Compound; Symmetry; System; Functional; Result
Cu2ZnHfS4; I-42m; +1.6% biaxial strain in the (001) plane; DFT-r2SCAN; "strain energy 2.603 meV per atom; mean in-plane stress σ∥ (positive = tensile) 1.318 GPa"
ordered Cs1.5Na1.5P; R-3m; -; DFT-PBEsol; "harmonic mean of the directional hole effective masses 1.642 m0; Hill-averaged shear modulus GH 4.48 GPa; aggregate Young's modulus Y (VRH) 12.03 GPa; C11 19.10 GPa; C12 7.54 GPa"
Ca8CoPt; Fm-3m; -; DFT-HSE06; theoretical band gap Eg 0.00 eV
ZrNbAl3Ga; R3m; -; DFT-HSE06; theoretical band gap Eg 0.00 eV